Within LDA, ZnGeO2 (No. 36) (3 GPa) is found to have a mean atomic volume of 11 Å³ per atom. Within PBEsol, Ca2NI (No. 166) is found to have a mean atomic volume of 22 Å³ per atom. Co4GeSi3 (No. 6) was studied in PBE, where its mean atomic volume equals 12 Å³ per atom. La2V2ZnGa8 (I4/mmm) was studied in PBE, where its mean atomic volume equals 20 Å³ per atom.